Calculations on Ca5Ga2As6 (space group Pbam) with HSE06@PBE yield a theoretical band gap of 0.73 eV.